First-principles data

tetragonal STO, substitutional cadmium on the titanium site, charge -1, spin 1/2, about C1 symmetry, nucleus: O with 2 Ti at 1.89 to 2.06 Å and 2 Sr at 2.72 to 2.74 Å, 2.69 Å from the atom with the most spin; r2SCAN on HSE06 geometries (remark: this charge is never the stable one; some of the distortion may be the host's own); site spin magnetisation (Voronoi-cell integration) 0.060 electrons
amorphous In-Zn oxide (In:Zn = 1:1), O atom (neighbours Zn at 1.96 Å (which has 4 O), In at 2.11 Å (5 O), In at 2.17 Å (4 O), In at 2.37 Å (6 O); 2.52 Å from the defect) at an O vacancy (charge +2; the missing O was bonded to 4 In; nearest metals In at 2.2 Å, In at 2.3 Å, In at 2.4 Å, In at 2.8 Å and Zn at 3.2 Å); r²SCAN (remark: such values missed their lab check; a learned potential made the glass); electric quadrupole coupling constant C_Q of the O-17 nucleus -2.76 MHz; η (EFG) 0.62